Simulation summary

The ligand transfer F* + GeCl4 → Cl* + GeFCl3, which hands Cl to a top Al atom (originally bonded to 2 O and 2 F) on fluorinated α-Al₂O₃(0001) with 10.2 F/nm² (in-plane supercell area: 1.37 nm2) was studied in r2SCAN+rVV10 (remark: the starting site has a lower form), where its Bader atomic charge of the reacting aluminum atom in the transition-state structure equals 2.58 e, its Bader atomic charge of the reacting fluorine atom in the transition-state structure equals -0.83 e, its Bader atomic charge of the reacting germanium atom in the transition-state structure equals 2.04 e and its Bader atomic charge of the reacting chlorine atom in the transition-state structure equals -0.71 e.